Compound & Symmetry & Case & Functional & Average DOS within approximately ±0.4 eV of the Fermi level [states/eV per atom] \\
\hline
MoAl$_5$ & P6$_3$22 & Cd-on-Al substitution (site 2 of 3), 1 out of 30 & DFT (LDA) & 0.249 \\
Sn$_2$Si$_3$C$_4$Ge & P3m1 & neutral missing Si atom (next to 4 C), 40-site supercell & DFT (r2SCAN) & 0.125 \\
ordered TiGe$_{0.25}$Si$_{1.75}$ & C2 & - & DFT-PBE & 0.368 \\
ordered NiGe$_{0.25}$Si$_{0.75}$ & Pm & - & DFT-PBEsol & 0.305 \\
BaZn2P2 & I4/mmm & Ga substituting for Zn, 25% Ga & DFT-PBEsol & 0.234 \\
ScTaC$_2$ & R$\bar{3}$m & S-on-C substitution, 1 out of 14 & DFT-PBE & 0.158 \\
MgCu$_5$S$_6$ & Cm & - & DFT-PBE & 0.756 \\
Ti2W2AlC3 & P3m1 & - & DFT-PBE & 0.297 \\